Computed values

Q: What does r²SCAN with HSE06 band edges give for C_Bi in Aurivillius-phase Ta2Bi2SrO9 (Cmc21) (each chemical potential set to the energy per atom of the pure element) (remark: not checked against measurements)?
A: The formation energy with the Fermi level at midgap is 0.93 eV and the lowest-formation-energy charge state at midgap is 1 e.

Q: What does r²SCAN+rVV10 with HSE06 band edges give for K_As in As2Se3 (C2/m) (Wyckoff letter i, multiplicity 4, first shell of 3 Se, mean neighbour distance 2.47 Å, atoms exchanged with the pure elements) (remark: not checked against measurements)?
A: The formation energy with the Fermi level at midgap is -1.67 eV and the lowest-formation-energy charge state at midgap is -2 e.

Q: What does rev-vdW-DF2 with HSE06 band edges give for Er on Si's site in Si2CN4 (Aea2) (with the pure elements as reservoirs) (remark: not converged with the cell's size; the guest's 4f shell is frozen; not checked against measurements)?
A: The formation energy with the Fermi level at midgap is 0.09 eV and the lowest-formation-energy charge state at midgap is -1 e.

Q: What does rev-vdW-DF2 with HSE06 band edges give for Sr_Ga in ordered Ga0.5Al0.5Sb (P-4m2) (ordered alloy, chemical potentials referenced to the elemental phases) (remark: not converged with the cell's size; not checked against measurements)?
A: The formation energy with the Fermi level at midgap is 0.43 eV and the lowest-formation-energy charge state at midgap is -1 e.

Task: estimate the HSE06 result for Ni_Mg in ordered Mg0.5Zn0.5O (Pmc21) (ordered alloy, chemical potentials referenced to the elemental phases) (remark: a hybrid suits this metal reservoir poorly; not checked against measurements).
Answer: formation energy with the Fermi level at midgap 3.17 eV, lowest-formation-energy charge state at midgap 0.00 e, formation energy in the +1 charge state with the Fermi level at the valence band maximum 1.62 eV and formation energy in the 0 charge state with the Fermi level at the valence band maximum 3.17 eV

Q: What does rev-vdW-DF2 with HSE06 band edges give for Pd_i in ordered GeSe0.25S0.75 (P-1) (ordered alloy, chemical potentials referenced to the elemental phases) (remark: a lower state may be missing; not checked against measurements)?
A: The formation energy with the Fermi level at midgap is 0.40 eV and the lowest-formation-energy charge state at midgap is 0.00 e.

Task: estimate the rev-vdW-DF2 with HSE06 band edges result for C_Cu in cuprite (Cu2O) (each chemical potential set to the energy per atom of the pure element) (remark: not checked against measurements).
Answer: formation energy with the Fermi level at midgap 2.56 eV and lowest-formation-energy charge state at midgap -1 e

Q: What does rev-vdW-DF2 with HSE06 band edges give for Mo_Al in ordered In0.25Al0.75P (P-43m) (ordered alloy, chemical potentials referenced to the elemental phases) (remark: not checked against measurements)?
A: The formation energy with the Fermi level at midgap is 3.15 eV and the lowest-formation-energy charge state at midgap is 1 e.